Q: What does GGA-PBEsol give for NiPtGeSi in Pm (remark: doubtful: it includes the strain energy of another functional's geometry)?
A: The energy of mixing from Ni2GeSi and Pt2GeSi in the P21/m structure is 12.43 meV/atom.